First-principles data

Formula & System & Functional & Remark & Fraction of the mode's kinetic energy localized on the defect's N atom & Kinetic energy fraction of the mode localized on a Ga neighbor at 2.07 Å from the defect N & Angle between ⟨110⟩ and the displacement of the defect N atom [deg] \\
\hline
gallium arsenide & Ga_As-N_As complex, charge 0, Cs symmetry, local vibrational mode: the 2nd highest of 3 & DFT (r2SCAN) & the ground state's spin is unsure; another spin is lower in r2SCAN & 0.94 & 0.02 & 2 \\